Computed values

Crystal; Symmetry; Case; Theory; Remark; Result
GeSiTaTi; #47; uniaxial [100] strain of -2%; DFT-LDA; -; density of states within about 0.2 eV of the Fermi level 0.468 states/eV per atom
Si4TaTi2Zr; #6; -; DFT (PBE); -; density of states within about 0.2 eV of the Fermi level 0.461 states/eV per atom
MnP-type PtSi; -; 6 GPa; DFT-LDA; -; density of states within about 0.2 eV of the Fermi level 0.223 states/eV per atom
Si4Ti2VZr; #47; -; r2SCAN meta-GGA; -; density of states within about 0.2 eV of the Fermi level 0.504 states/eV per atom
ordered Zr0.5Ti0.5N; #187; -; TPSS; -; "density of states within about 0.2 eV of the Fermi level 0.289 states/eV per atom; mean Fermi velocity 4.169 10⁵ m/s"
NbO4V; #65; lattice parameters set to TaNbO4 values; revTPSS; -; "density of states within about 0.2 eV of the Fermi level 0.402 states/eV per atom; spin polarisation near the Fermi level 72.33 %; largest spin moment on one atom 1.521 μB"
Ge2Si2Ti3V; #47; +1.6% (001) biaxial strain; r2SCAN meta-GGA; doubtful: the average over energy may be far from the value at the Fermi level itself, and can even change the other way; density of states within about 0.2 eV of the Fermi level 0.581 states/eV per atom
PW; #216; 10 GPa; AM05; -; "density of states within about 0.2 eV of the Fermi level 1.304 states/eV per atom; enthalpy relative to the WC type structure 1490 meV/atom"
O3SrTa; #221; lattice parameters set to BaTaO3 values; optB88-vdW; -; "density of states within about 0.2 eV of the Fermi level 0.249 states/eV per atom; shear modulus (Hill average) 79.88 GPa; Young's modulus (Hill average) 204.0 GPa; elastic constant C11 313.1 GPa; elastic constant C12 72.11 GPa; elastic constant C44 60.33 GPa"
Ge2HfPb; #115; -; DFT (PBEsol); doubtful; density of states within about 0.2 eV of the Fermi level 0.264 states/eV per atom
FeCoPtNi; Pmmm; +5.4% shear strain between [001] and [010]; DFT (PBEsol); -; "density of states within about 0.2 eV of the Fermi level 0.737 states/eV per atom; spin polarisation near the Fermi level -41.36 %; largest spin moment on one atom 2.841 μB; energy relative to the unstrained cell 17.03 meV/atom; shear stress 8.303 GPa"
TiSnS2Se2; P2/m; -3% biaxial strain in the (100) plane, other dimensions held; optB88-vdW; -; "density of states within about 0.2 eV of the Fermi level 0.244 states/eV per atom; energy relative to the unstrained cell 19.53 meV/atom; mean in-plane stress, positive in tension -4.735 GPa"